Simulation summary

At the DFT-r2SCAN level, a neutral calcium vacancy (V_Ca) in CaRhSn2 in Cmcm, no. 63 shows a change in net magnetic moment per vacancy of 0.00 μ_B.
At the r²SCAN+rVV10 level, a neutral oxygen vacancy (V_O) in Tl4Ta3WO12 in R-3m, no. 166 shows a change in net magnetic moment per vacancy of 1.32 μ_B.
According to DFT-r2SCAN, a neutral manganese vacancy (V_Mn) in Mn2Co2GaAl3 in C2/m, no. 12 has a change in net magnetic moment per vacancy of 4.01 μ_B.
At the r²SCAN+U level, a neutral O vacancy in Ba2ZnNiO5 in Pmc21 shows a change in net magnetic moment per vacancy of 0.00 μ_B.
At the DFT-r2SCAN level, a neutral zinc vacancy (V_Zn) in Ta5PtZn2 in P-4m2, no. 115 shows a change in net magnetic moment per vacancy of 0.00 μ_B.
At the DFT-r2SCAN level, a neutral cerium vacancy (V_Ce) in K2CeO3 in C2/m, no. 12 shows a change in net magnetic moment per vacancy of 0.00 μ_B.
According to DFT-r2SCAN, a neutral indium vacancy (V_In) in bixbyite diindium trioxide has a change in net magnetic moment per vacancy of 1 μ_B.
According to DFT-PBEsol, a neutral copper vacancy (V_Cu) in Ta5CuAu4 in Cmmm, no. 65 has a change in net magnetic moment per vacancy of 0.00 μ_B.
At the DFT-r2SCAN level, a neutral scandium vacancy (V_Sc) in CsScTe2 in I4/mcm, no. 140 shows a change in net magnetic moment per vacancy of 1 μ_B.
At the r²SCAN+rVV10 level, a neutral oxygen vacancy (V_O) in Ag6BiO8(CO3) in Imm2, no. 44 shows a change in net magnetic moment per vacancy of -0.85 μ_B.
At the DFT-r2SCAN level, a neutral nitrogen vacancy (Vac_N) in FeV2N3 in P-6m2, no. 187 shows a change in net magnetic moment per vacancy of 0.00 μ_B.
At the r²SCAN+rVV10 level, a neutral tellurium vacancy (V_Te) in Sr5Bi2Te2 in P2_1, no. 4 shows a change in net magnetic moment per vacancy of 0.00 μ_B.
At the DFT-HSE06 level, a neutral O vacancy in HgCdTa2O7 in Imma shows a change in net magnetic moment per vacancy of 0.00 μ_B.
According to DFT-r2SCAN, a neutral rhodium vacancy (V_Rh) in B2 MgRh has a change in net magnetic moment per vacancy of 0.00 μ_B.
According to DFT-r2SCAN, a neutral iridium vacancy (V_Ir) in Ir4Si5 in P2_1/m, no. 11 has a change in net magnetic moment per vacancy of 0.00 μ_B.
According to DFT-r2SCAN, a neutral nitrogen vacancy (V_N) in MgHf3N4 in Pm-3m, no. 221 has a change in net magnetic moment per vacancy of 0.00 μ_B.
According to DFT-r2SCAN, a neutral oxygen vacancy (V_O) in Pr2MgNiO6 in P2_1/c, no. 14 (remark: 4f moments left out) has a change in net magnetic moment per vacancy of 0.00 μ_B.
At the DFT-r2SCAN level, a neutral titanium vacancy (V_Ti) in Ti2Ni4Pd5Al in P4/mmm, no. 123 shows a change in net magnetic moment per vacancy of 3.99 μ_B.
According to DFT-r2SCAN, a neutral oxygen vacancy (V_O) in Zr2GeO6 in I4_1/a, no. 88 has a change in net magnetic moment per vacancy of 0.00 μ_B.
According to DFT-r2SCAN, a neutral nitrogen vacancy (Vac_N) in Al35VN36 in P3m1, no. 156 has a change in net magnetic moment per vacancy of 1 μ_B.
At the DFT-r2SCAN level, a neutral nickel vacancy (Vac_Ni) in VNiPt2 in P4/mmm, no. 123 shows a change in net magnetic moment per vacancy of 0.30 μ_B.
At the DFT-r2SCAN level, a neutral O vacancy in BiAlB2O6 in C2/c shows a change in net magnetic moment per vacancy of 0.00 μ_B.
According to r²SCAN+U, a neutral oxygen vacancy (V_O) in NaMn5Al4Si5O20(AsO4) in I-4c2, no. 120 has a change in net magnetic moment per vacancy of 0.00 μ_B.
According to DFT-r2SCAN, a neutral copper vacancy (V_Cu) in Ta5CuAu3 in I4mm, no. 107 has a change in net magnetic moment per vacancy of 0.00 μ_B.
At the HSE06+D3 level, a neutral selenium vacancy (V_Se) in GeAsSe in Pnna, no. 52 shows a change in net magnetic moment per vacancy of 0.00 μ_B.
At the DFT-r2SCAN level, a neutral vanadium vacancy (Vac_V) in Gd4V3O4Se5 in R-3m, no. 166 shows a change in net magnetic moment per vacancy of 2.07 μ_B.
At the r²SCAN+rVV10 level, a neutral Te vacancy in Sr3LaSbTe3 in P4/mmm shows a change in net magnetic moment per vacancy of 1.01 μ_B.
According to DFT-r2SCAN, a neutral sulfur vacancy (V_S) in LiCaGaAsS in R-3m, no. 166 has a change in net magnetic moment per vacancy of 0.00 μ_B.
At the r²SCAN+rVV10 level, a neutral Te vacancy in Ba4Sb2Te in Pbam shows a change in net magnetic moment per vacancy of 0.00 μ_B.
According to DFT-r2SCAN, a neutral oxygen vacancy (V_O) in PbCdTeO6 in P-31c, no. 163 has a change in net magnetic moment per vacancy of 0.00 μ_B.
According to DFT-r2SCAN, a neutral oxygen vacancy (V_O) in CdTi4(AsO4)6 in R-3, no. 148 has a change in net magnetic moment per vacancy of 0.00 μ_B.
According to DFT-r2SCAN, a neutral oxygen vacancy (V_O) in TaO(AsO4) in P2_1/c, no. 14 has a change in net magnetic moment per vacancy of 0.00 μ_B.